Fe2CoMn in P4/mmm, (110) surface, 7.8 Å film; PBEsol; surface energy γ 2.96 J m-2
1T-lithium titanium disulfide in P-3m1, #164, neutral Li self-interstitial, 36-atom supercell; RPBE; electronic density of states near the Fermi level (within about 0.4 eV) 0.437 states/eV per atom